Calculated properties

According to DFT-HSE06, rhombohedral PScSeZr in R3m, rhombohedral (remark: doubtful: it includes the strain energy of another functional's geometry) has a formation energy of -1.64 eV/atom.